First-principles data

Within DFT-r2SCAN, interstitial C impurity at the asymmetric Σ75 grain boundary (3 -4 0)/(2 -11 10) of bcc W, misorientation angle 52.2° (site at rank 1 of 135 in descending stability according to a machine-learned interatomic potential, solute atoms per area 0.66 nm⁻²) (remark: not checked against measurements) is found to have an energy of segregation from the most favorable bulk W site (negative for exothermic segregation) of -2.72 eV.